Ba2MgAlBO6 (R3m, rhombohedral)
functional: r²SCAN
remark: doubtful: the cell and its end members may not have kept one structure
energy of mixing from Ba2MgB2O6 and Ba2MgAl2O6 in the R-3m structure: 16.04 meV/atom